| compound | symmetry | system | theory | remark | highest optical phonon frequency at Γ [cm-1] |
|---|---|---|---|---|---|
| CaAl2B2O7 | R32 | at 4 GPa | r²SCAN+D4 | without LO-TO splitting | 1320 |